crystal, space group, case, theory, remark, result
Sr3PdSn3Bi2 intermetallic, "P-62m, no. 189", "(10-10)-oriented surface, 7.1 Å film", r²SCAN+SOC, -, work function φ 2.6 eV
AuCu2In4 intermetallic, -, "(100) surface slab, about 11 Å thick (on the ordered crystal's own axes)", LDA, -, calculated bandgap 0.0 eV
Mg2RuIn intermetallic, "P6_3/mmc, no. 194", "Sn_In, 1 in 8", PBEsol, -, density of states N(E) averaged over approximately EF ± 0.4 eV 0.549 states/eV per atom
ZrNbMn4 intermetallic, "P-3m1, no. 164", -, r2SCAN, doubtful, calculated bandgap 0.0 eV
rubidium selenide Rb2Se5, "C2/m, no. 12", "neutral V_Rb, 28-atom cell, Se-rich", r2SCAN, -, formation enthalpy 0.6 eV
strontium iron nitride SrFeN2, "P2_1/c, no. 14", "(001)-oriented surface, 12.3 Å film", PBEsol, -, work function φ 2.7 eV
LaRh4In6 intermetallic, "I-42m, no. 121", "(100)-oriented surface, 10.3 Å film", r²SCAN+SOC, -, density of states N(E) averaged over approximately EF ± 0.2 eV 0.636 states/eV per atom
Mn2CoAl intermetallic, "P4mm, no. 99", "(110)-oriented surface, 4.0 Å film", HSE06, doubtful, electron spin polarization in an energy window around EF 1.00 %
NiAl intermetallic, "I4_1/amd, no. 141", "Au_Ni, 1 in 18", HSE06, -, density of states N(E) averaged over approximately EF ± 0.4 eV 0.166 states/eV per atom
ordered Ga0.6Al0.4As, "I-4m2, no. 119", "Si_Ga (site 2 of 2), 1 in 9", PBEsol, -, substitution energy 1.4 eV
NbCuSn intermetallic, "Pnma, no. 62", -, r2SCAN, -, mean atomic volume 17 Å3/atom
HfNbAg intermetallic, "P4/nmm, no. 129", -, MACE-MPA-0 (machine-learned potential), -, mean atomic volume 19 Å3/atom
CaCu2GeSe4(100) surface, "I-42m, no. 121", 15.2 Å film, r2SCAN, -, ionisation energy 5.0 eV
HfZrMoZn intermetallic, "P4mm, no. 99", -, r2SCAN, -, density of states N(E) averaged over approximately EF ± 0.4 eV 0.825 states/eV per atom
Zr3Co2PdAl3 intermetallic, "P31m, no. 157", "neutral V_Al, 27-atom cell, from the pure elements", PET-OMAD-S (machine-learned potential), -, formation enthalpy 2.3 eV
niobium germanide Nb5Ge3, "Fmmm, no. 69", "Be_Ge (10-fold site), 1 in 12", r²SCAN+SOC, doubtful: it includes the strain energy of another functional's geometry, substitution energy 1.3 eV